Simulation summary

## Y-O bond scission in Y(OH)<sub>2</sub>(H<sub>2</sub>O)-OSi(OH)<sub>3</sub> (Y silicate cluster model) by aqueous HF in the presence of H<sub>3</sub>O⁺, route starting with metal binding of the new group, in 1 M pre-associated etchant with 3 extra explicit solvent waters
ωB97M-V/C-PCM//B3LYP-D4 results
remark: this method missed its lab check; includes the metal's uptake of water; the metal may hold too few waters; forms with a further bridge, which can be much lower, were left out
Gibbs free energy of the reactant complex relative to the separated reactants at 25 °C: -165.2 kJ mol⁻¹
Gibbs free energy change at 25 °C from the separated reactants to transition state 1 (Y-F bond-forming step): -159.9 kJ mol⁻¹
G<sub>rel</sub> of the 1st intermediate (intact bond, new metal-bound group other than H2O, T = 25 °C, referenced to separated reactants): -229.8 kJ mol⁻¹
Gibbs free energy of the second intermediate (bond intact, new non-water ligand on the metal) relative to the separated reactants at 25 °C: -157.1 kJ mol⁻¹
free energy of the product complex with respect to the isolated reactants at 25 °C: -158.3 kJ mol⁻¹

## zircon-type ZrSiO<sub>4</sub>, N replacing O, charge 0, spin 1/2, about Cs symmetry, nucleus: O with 1 Si at 1.62 Å and 2 Zr at 2.13 to 2.27 Å, 2.81 Å from the atom with the most spin, mean of 2 alike
r2SCAN on HSE06 geometries results
remark: the sign means little, as η is near 1
electric quadrupole interaction constant eQV_zz/h of O-17: -2.43 MHz

## reduced-density amorphous InGaZnO<sub>4</sub> (ρ = 4.75 g cm⁻³), O atom (bonded to 2 In and 2 Zn; 2.79 Å from the defect) at an O vacancy holding one H (charge -1; as H on metal; the missing O was bonded to 2 In and 1 Ga; nearest metals Ga at 1.7 Å, In at 1.9 Å, Ga at 3.3 Å, Zn at 3.6 Å and In at 3.7 Å)
HSE06 on r2SCAN geometries results
remark: such values missed their lab check; a learned potential made the glass; it may ionize in a larger cell; metals trap two of the electrons, and in HSE06 such forms are almost never as stable as charge +1; the sign means little, as η is near 1
¹⁷O NMR quadrupolar coupling parameter C_Q: -2.86 MHz

## gas-phase DEA reaction SnFI<sub>3</sub> + e⁻ → SnI<sub>3</sub>⁻ + F
PBE0-D3(BJ)//ωB97X-D3(BJ) results
remark: not checked against measurements
thermochemical threshold at 0 K: 0.47 eV

## clean Mo(110) vs. SiOCH modelled as methylated a-SiO<sub>2</sub> with 2.8 Si-CH<sub>3</sub>/nm² and 1.4 OH/nm², initial uptake of bis(ethylbenzene)molybdenum with no inhibitor, 10 Pa precursor partial pressure
transition-state theory on optB88-vdW//r2SCAN+rVV10 (no better than guessing on published processes) results
remark: r2SCAN+rVV10 missed its lab check on sticking probabilities; first steps on ideal surfaces, not a film's selectivity; one patch of a glass that a learned potential made; the slab may have a lower form; this approach missed its lab check on selectivity; uptake on Mo(110) may be too high; uptake on SiOCH may be too low
log10 of the uptake selectivity for Mo(110) over SiOCH (ratio of rates) at 150 °C: 10.4

## amorphous SiO<sub>2</sub> after drying, with 1.4 free OH/nm² and exposed, strained Si centers, C atom (in C4H13N2Si; bonded to 3 H and N; one of 4 alike) of reacted SiH(NMe2)3 (split into C4H13N2Si (on O) and C2H6N (on Si)), adsorbate coverage of 0.69 per nm²
PBEsol ΔSCF on r2SCAN+rVV10 geometries results
remark: its lab check passed, but had no case like this; one small patch, and a learned potential made the glass; the surface is metastable, as it has a lower form; other products may be lower
binding energy E<sub>b</sub> of the carbon 1s level with respect to the vacuum level of the surface without adsorbates (calibrated to one measured line): 291.27 eV

## rutile germanium dioxide (space group P4<sub>2</sub>/mnm), Cu replacing Ge, charge -1, spin 1, about D2h symmetry
PBEsol on HSE06 geometries results
total spin population on the Cu atoms: 0.98 electrons
total spin population on the Ge atoms: 0.03 electrons
total spin population on the O atoms: 1.00 electrons

## Si-terminated bare CoSi<sub>2</sub>(111) surface (outermost trilayer Si-Co-Si), surface Si atom (bonded to H, 3 Co and 2 Si; level with the adsorbate-free surface's top heavy atom) beside reacted SiH4 (split into SiH3 (on Co) and H (on Co and Si)), adsorbate coverage of 0.91 per nm²
r2SCAN ΔSCF on r2SCAN+rVV10 geometries results
remark: its lab check passed, but had no case like this; other products may be lower
silicon 2p3/2 electron binding energy below the Fermi level after calibration against a single experimental peak: 99.08 eV
ΔE<sub>B</sub>(Si 2p3/2) relative to the substrate line: -0.31 eV
Si 2p3/2 initial-state shift vs. the substrate line: -0.14 eV
final-state term of ΔE<sub>B</sub>(Si 2p3/2) relative to the substrate peak: -0.17 eV

## WOF<sub>4</sub>* + SiH<sub>3</sub>* → WOF<sub>3</sub>* + SiH<sub>3</sub>F* on W(110)
harmonic transition-state theory on RPBE//rev-vdW-DF2 results
log10 of the forward rate constant in s⁻¹ at 200 °C, per site at unit coverages: 6.9
log10 of the forward rate constant in s⁻¹ at 300 °C, per site at unit coverages: 8.0
log10 of the forward rate constant in s⁻¹ at 400 °C, per site at unit coverages: 8.8
log10(k<sub>rev</sub>/s⁻¹) at 300 °C, per site at unit coverages: -2.7

## CaPtP (space group Pmc2<sub>1</sub>), r2SCAN-relaxed structure, a < c < b
PBEsol + Boltzmann transport with a constant relaxation time results
remark: the same calculation in r2SCAN missed its lab check on Hall coefficients for a constant mean free path; it has a gap, or nearly one, in some functional, so may be no metal; a component's sign depends on the scattering that is assumed; so anisotropic that a polycrystal's value can lie far from the mean
ordinary low-field Hall coefficient R<sub>H</sub> for B ∥ a at 295 K (negative for electrons): 95.3 ×10⁻¹⁰ m³/C
ordinary low-field Hall coefficient R<sub>H</sub> for B ∥ b at 295 K (negative for electrons): 66.3 ×10⁻¹⁰ m³/C
ordinary Hall resistivity per unit field ρ<sub>H</sub>/B at 295 K for weak B along c (negative for electron-like conduction): -12.7 ×10⁻¹⁰ m³/C
295 K ordinary Hall coeff. (low field, avg. over directions, − for electrons, + for holes): 49.6 ×10⁻¹⁰ m³/C

## polar orthorhombic (Pca21) HfO<sub>2</sub>, on a (101) polar-phase template at -2% epitaxial strain, each phase in its own minimum-energy orientation
r2SCAN+rVV10 results
remark: not checked against measurements
relative energy (polar Pca2_1 film = 0): 0.0 meV per formula unit

## reaction B(NH<sub>2</sub>)<sub>3</sub>(g) + e⁻ → B(NH<sub>2</sub>)<sub>2</sub>⁺(g) + NH<sub>2</sub>⁻(g) + e⁻
PBE0-D3(BJ)//ωB97X-D3(BJ) results
remark: not checked against measurements
thermochemical threshold at 0 K: 10.54 eV

## second transition state in the aqueous cleavage of the Si-Si bond of Si(OH)3-SiH3 (a cluster model of silicon) by OH⁻, 3 further explicit waters, etchant at 1 mol/L, associative path; at this point: Si-Si breaks
B3LYP-D4/C-PCM results
length of the Si–Si bond to the leaving group: 2.979 Å
imaginary-mode frequency ν<sub>i</sub> (magnitude): 148 1/cm

## wurtzite-phase AlN(0001) layer between two iridium (001) contacts held at the same potential, single-domain film of 8 cation layers, abrupt interfaces, fcc-Ir coherently strained to the film
LDA on r2SCAN+rVV10 geometries results
remark: not checked against measurements
out-of-plane electric field E<sub>film</sub> (negative if opposed to the polarization P): 2.7 MV/cm

## amorphous In-Ga-Zn-O (In:Ga:Zn = 10:1:1), In atom (neighbours O at 2.08, 2.12, 2.18 and 2.31 Å; H at 1.80 Å; nearest metal In at 3.17 Å; 1.8 Å from the defect) at an O vacancy holding one H (charge -1; as H on metal; the missing O was bonded to 4 In; nearest metals In at 2.2 Å, In at 2.4 Å, In at 2.5 Å, In at 2.6 Å and In at 2.6 Å)
HSE06 ΔSCF on r2SCAN geometries results
remark: not checked against measurements; a learned potential made the glass; it may ionize in a larger cell; metals trap two of the electrons, and in HSE06 such forms are almost never as stable as charge +1; without the cell's charged background, about 0.2 eV higher per unit of positive charge
indium 3d core-level binding energy minus its mean value in the film without defects: 0.20 eV

## layered hexagonal phase of GaN with germanium on 6.25% of the cation sites and a compensating cation-vacancy concentration of 2.08% of those sites, constrained to stay flat, σ = 0, single SQS configuration, Ga<sub>44</sub>Ge<sub>3</sub>N<sub>48</sub>
LDA results
remark: not checked against measurements
relative energy (wurtzite phase = 0): 446.0 meV per formula unit

## amorphous In-Ga-Zn-O (In:Ga:Zn = 2:1:3), Zn atom (bonded to 4 O at 1.90 to 2.11 Å), pristine structure from quench run 1
HSE06 on r2SCAN geometries results
remark: such values missed their lab check; a learned potential made the glass
⁶⁷Zn quadrupolar coupling constant C_Q: 25.3 MHz

## amorphous In-Ga-O with In:Ga = 1:5, Ga atom (bonded to 4 O; to 6 O without the defect; 2.00 Å from the defect) at an O vacancy (charge +2; the missing O was bonded to 2 In and 2 Ga; nearest metals Ga at 2.0 Å, In at 2.4 Å, In at 3.0 Å, Ga at 3.1 Å and In at 3.3 Å)
r²SCAN results
remark: such values missed their lab check; a learned potential made the glass; includes a lasting rearrangement of the glass
C_Q (e²qQ/h) of ⁷¹Ga: -38.5 MHz
asymmetry η<sub>Q</sub> of the quadrupole coupling tensor: 0.16

## the aqueous conversion of [Y(HPO4)(H2O)8]⁺ (capped square antiprismatic, singlet, ligand bound by 1 phosphoryl O, protonated at phosphoryl O) to [Y(HPO4)(H2O)6]⁺ (capped trigonal prismatic, singlet, ligand bound by 1 phosphoryl O, protonated at phosphoryl O), balanced by liquid water; ligand, in any protonation state: phosphate
ωB97M-V/SMD//B3LYP-D4 with no outer waters results
remark: not checked against measurements
Gibbs energy change under standard-state conditions at 25 °C: -4.4 kJ mol⁻¹

## β-silicon nitride (space group P6<sub>3</sub>/m), Ge replacing N, charge +2, spin 1/2, on the N site with 3 Si at a mean 1.73 Å, about C1 symmetry, nucleus: Si with 3 N at 1.68 to 1.70 Å and 1 Ge at 2.35 Å, 2.35 Å from the atom with the most spin
DD-PBE0 on HSE06 geometries results
remark: this charge is never the stable one; the isotropic part lacks core polarization
isotropic hyperfine constant a(²⁹Si): -58.8 MHz
anisotropic HF interaction constant b for ²⁹Si (defined by A∥ = a + 2b): -18.0 MHz

## reaction Ru(C2H5)Cp(CO)2* → Ru(cyclo[CCHCHCHCH])(C2H5)(CO)2* + H* on Ru(0001) precovered with 3.1 C2H5 per nm², slab cell with a surface area of 1.59 nm²
harmonic transition-state theory on r2SCAN+rVV10//rev-vdW-DF2 results
remark: the same calculation in rev-vdW-DF2 missed its lab check on clean surfaces' barriers; may be too fast, as any rise to the separated fragments isn't counted
log10 of the forward rate coefficient in s⁻¹ at 200 °C: 8.5
log10 of the forward rate coefficient in s⁻¹ at 300 °C: 9.3
log10 of the forward rate coefficient in s⁻¹ at 400 °C: 9.8
log10(s<sub>r</sub>) at 300 °C, with s<sub>r</sub> the reactive sticking coefficient without blocking by the layer: 0.0

## peracetic acid-mediated oxidation of the Si–H bond of Si(GeH<sub>3</sub>)(SiH<sub>3</sub>)(OH)-H (a molecular model of SiGe) in water, 3 further explicit waters, etchant at 1 mol/L, a second alternative to the lowest path found, one-step oxidation
PBE0-D3(BJ)/SMD//B3LYP-D4 results
remark: this method missed its lab check
overall free-energy barrier ΔG‡ (25 °C, largest climb from the reactants or any earlier minimum): 99.0 kJ mol⁻¹

## zinc blende gallium phosphide (space group F-43m), complex formed by a vacant Ga site and a vacant P site, charge +2, spin 1, about Cs symmetry, nucleus: P with 4 Ga at 2.36 to 2.38 Å, 6.61 Å from the atom with the most spin, mean of 2 alike
r2SCAN on HSE06 geometries results
Voronoi spin population of the atom: 0.042 electrons

## gas-phase reaction Al(CH3CH(CH3)O)(CH3)2 + Si(OH)2(OSiH3)2 → Al(OSi(OH)(OSiH3)2)(CH3CH(CH3)O)(CH3) + CH4, second reactant: a molecular model of a geminal silanol; surface modeled: silica
transition-state theory with Eckart tunneling on PW6B95-D3(BJ)//ωB97X-D3(BJ) results
remark: not checked against measurements; overstated, as the saddle lies below the reactants
decadic logarithm of the reaction rate constant in cm³ per molecule per second at 100 °C in the high-pressure limit: -12.7
decadic logarithm of the reaction rate constant in cm³ per molecule per second at 200 °C in the high-pressure limit: -13.9
decadic logarithm of the reaction rate constant in cm³ per molecule per second at 300 °C in the high-pressure limit: -14.7
decadic logarithm of the reaction rate constant in cm³ per molecule per second at 400 °C in the high-pressure limit: -15.1